Calculated properties

[r²SCAN] SrCo2Al3 in Cmcm: total magnetic moment per atom = 0.00 μB/atom
[r²SCAN] MgMnSi in P4/nmm: total magnetic moment per atom = 0.00 μB/atom
[r²SCAN] Ti3Pd3Pt2 in Pmmm: total magnetic moment per atom = 0.00 μB/atom
[r²SCAN] cubic Laves phase HfZn2: total magnetic moment per atom = 0.34 μB/atom
[r²SCAN+rVV10] AgNpSbS4 in Imma: total magnetic moment per atom = 0.00 μB/atom
[r²SCAN] Cs2RbGdF6 in P21/c: total magnetic moment per atom = 0.70 μB/atom
[r²SCAN+U] Hg2VF8 in C2/m: total magnetic moment per atom = 0.00 μB/atom
[r²SCAN] SrRuTaO6 in P312: total magnetic moment per atom = 0.00 μB/atom